Simulation summary

crystal; symmetry; system; functional; remark; result
iridium (Ir); Fm-3m, No. 225; (111) cleavage through a layer of substitutional Ni on Ir sites, 1 Ni per 4 primitive in-plane unit cells (planar density 3.91 × 10¹⁴ cm⁻²), electrically neutral cell, fracture plane between layers initially 2.22 Å apart; DFT (r2SCAN); r2SCAN probably overstates the clean faces' magnetism; "rigid-body separation energy E_sep at a crack opening of 0.25 Å 0.547 J/m2; rigid-body separation energy E_sep at a crack opening of 0.45 Å 1.343 J/m2; rigid-body separation energy E_sep at a crack opening of 0.65 Å 2.148 J/m2; rigid-body separation energy E_sep at a crack opening of 0.9 Å 3.009 J/m2; rigid-body separation energy E_sep at a crack opening of 1.4 Å 4.132 J/m2; rigid-body separation energy E_sep at a crack opening of 2.2 Å 4.853 J/m2"
CoSi2; Fm-3m; cleavage through a sheet of Cr on Co sites in the (111) plane, fluorite-type structure, 2.05 Cr per nm² or 1 per 4 primitive cells of the plane, neutral cell, cut between atomic planes 1.53 Å apart, with Si outermost on both sides; DFT (r2SCAN); -; unrelaxed cleavage energy at full separation 3.342 J/m2
IrAl; Pm-3m, No. 221; cleavage fracture on (111) planes, interlayer spacing 0.86 Å at the cut, Al termination on one face and Ir on the other; DFT (r2SCAN); r2SCAN probably overstates the clean faces' magnetism; "rigid-body separation energy E_sep at a crack opening of 1.4 Å 3.889 J/m2; rigid-body separation energy E_sep at a crack opening of 1.9 Å 4.750 J/m2; rigid-body separation energy E_sep at a crack opening of 2.6 Å 5.302 J/m2; rigid-body separation energy E_sep at a crack opening of 3.6 Å 5.548 J/m2; unrelaxed cleavage energy at full separation 5.635 J/m2"
Ga2O3; C2/m; cleavage on the (101) plane, β-gallia-type structure, axes b < c < a, β = 104°, a corrugated cut whose sides interlock by 1.27 Å, with Ga outermost on both sides; DFT (r2SCAN); this cut was chosen for its relaxed work, and a flat one may break fewer bonds; "rigid-body separation energy E_sep at a crack opening of 1.4 Å 4.575 J/m2; rigid-body separation energy E_sep at a crack opening of 1.9 Å 5.232 J/m2; rigid-body separation energy E_sep at a crack opening of 2.6 Å 5.599 J/m2; rigid-body separation energy E_sep at a crack opening of 3.6 Å 5.724 J/m2; unrelaxed cleavage energy at full separation 5.745 J/m2"
germanium (Ge); Fd-3m, No. 227; (111) cleavage through a layer of substitutional P on Ge sites, 1 P per 4 primitive in-plane unit cells (planar density 1.79 × 10¹⁴ cm⁻²), electrically neutral cell, fracture plane between layers initially 2.46 Å apart; DFT (r2SCAN); -; "rigid-body separation energy E_sep at a crack opening of 2.2 Å 1.964 J/m2; unrelaxed cleavage energy at full separation 2.072 J/m2"
silicon (Si); Fd-3m, No. 227; (111) cleavage through a layer of substitutional P on Si sites, 1 P per 2 primitive in-plane unit cells (planar density 3.9 × 10¹⁴ cm⁻²), electrically neutral cell, fracture plane between layers initially 2.36 Å apart; DFT (r2SCAN); -; "rigid-body separation energy E_sep at a crack opening of 0.25 Å 0.246 J/m2; rigid-body separation energy E_sep at a crack opening of 0.39 Å 0.483 J/m2; rigid-body separation energy E_sep at a crack opening of 0.45 Å 0.588 J/m2; rigid-body separation energy E_sep at a crack opening of 0.65 Å 0.910 J/m2; rigid-body separation energy E_sep at a crack opening of 0.9 Å 1.239 J/m2; rigid-body separation energy E_sep at a crack opening of 1.4 Å 1.737 J/m2"
molybdenum disilicide (MoSi2); I4/mmm, No. 139; (001) cleavage through a layer of substitutional Pd on Mo sites, C11b structure with 2.44 Pd atoms per nm² (equivalently 1 per 4 2D primitive cells), neutral cell, separation between planes 1.33 Å apart, both cleavage faces terminated by Si; DFT (r2SCAN); -; "rigid-body separation energy E_sep at a crack opening of 2.2 Å 3.973 J/m2; unrelaxed cleavage energy at full separation 4.309 J/m2"
hafnium oxide (HfO2); Pca21, No. 29; cleavage fracture on (100) planes, polar orthorhombic structure, axes b < c < a, cut between atomic planes 0.17 Å apart, with O outermost on both sides; DFT (r2SCAN); -; "rigid-body separation energy E_sep at a crack opening of 1.05 Å 3.246 J/m2; rigid-body separation energy E_sep at a crack opening of 1.4 Å 3.949 J/m2; rigid-body separation energy E_sep at a crack opening of 1.9 Å 4.484 J/m2; rigid-body separation energy E_sep at a crack opening of 2.6 Å 4.788 J/m2; rigid-body separation energy E_sep at a crack opening of 3.6 Å 4.914 J/m2; unrelaxed cleavage energy at full separation 4.943 J/m2"
BP; F-43m; cleavage on the (100) plane, cut between atomic planes 1.13 Å apart, with P outermost on one side and B on the other; DFT (r2SCAN); -; "rigid-body separation energy E_sep at a crack opening of 1.4 Å 6.621 J/m2; rigid-body separation energy E_sep at a crack opening of 1.9 Å 7.313 J/m2; rigid-body separation energy E_sep at a crack opening of 2.6 Å 7.607 J/m2; rigid-body separation energy E_sep at a crack opening of 3.6 Å 7.736 J/m2"
aluminum nitride (AlN); P63mc, No. 186; cleavage fracture on (11-22) planes, wurtzite, non-planar (corrugated) fracture plane whose faces interpenetrate by 0.31 Å, Al outermost on one face, N on the other; DFT (r2SCAN); this cut was chosen for its relaxed work, and a flat one may break fewer bonds; "rigid-body separation energy E_sep at a crack opening of 0.15 Å 0.231 J/m2; rigid-body separation energy E_sep at a crack opening of 0.3 Å 0.809 J/m2; rigid-body separation energy E_sep at a crack opening of 0.45 Å 1.591 J/m2; rigid-body separation energy E_sep at a crack opening of 0.6 Å 2.470 J/m2; rigid-body separation energy E_sep at a crack opening of 0.64 Å 2.711 J/m2; rigid-body separation energy E_sep at a crack opening of 0.8 Å 3.663 J/m2"
CdS; F-43m; cleavage on the (110) plane, cut between atomic planes 2.08 Å apart, with Cd and S outermost on both sides; DFT (r2SCAN); -; "rigid-body separation energy E_sep at a crack opening of 1.05 Å 0.836 J/m2; rigid-body separation energy E_sep at a crack opening of 1.4 Å 1.057 J/m2; rigid-body separation energy E_sep at a crack opening of 1.9 Å 1.250 J/m2; rigid-body separation energy E_sep at a crack opening of 2.6 Å 1.373 J/m2; rigid-body separation energy E_sep at a crack opening of 3.6 Å 1.429 J/m2; unrelaxed cleavage energy at full separation 1.451 J/m2"
copper (Cu); Fm-3m, No. 225; (111) cleavage through a layer of substitutional Mn on Cu sites, 1 Mn per 3 primitive in-plane unit cells (planar density 6.03 × 10¹⁴ cm⁻²), electrically neutral cell, fracture plane between layers initially 2.06 Å apart; DFT (r2SCAN); -; "rigid-body separation energy E_sep at a crack opening of 2.2 Å 2.858 J/m2; unrelaxed cleavage energy at full separation 3.124 J/m2"
zirconium disilicide (ZrSi2); Cmcm, No. 63; cleavage fracture on (010) planes, C49 structure with c < a < b, both fracture faces Si-terminated, cut through a 1.53 Å interlayer gap; DFT (r2SCAN); -; "rigid-body separation energy E_sep at a crack opening of 1.4 Å 3.089 J/m2; rigid-body separation energy E_sep at a crack opening of 1.9 Å 3.558 J/m2; rigid-body separation energy E_sep at a crack opening of 2.6 Å 3.788 J/m2; rigid-body separation energy E_sep at a crack opening of 3.6 Å 3.877 J/m2; unrelaxed cleavage energy at full separation 3.911 J/m2"
Bi; R-3m; cleavage on the (10-11) plane, A7 structure, cut between atomic planes 2.01 Å apart; DFT (r2SCAN); -; "rigid-body separation energy E_sep at a crack opening of 1.4 Å 0.753 J/m2; rigid-body separation energy E_sep at a crack opening of 1.9 Å 0.958 J/m2; rigid-body separation energy E_sep at a crack opening of 2.6 Å 1.117 J/m2; rigid-body separation energy E_sep at a crack opening of 3.6 Å 1.200 J/m2; unrelaxed cleavage energy at full separation 1.224 J/m2"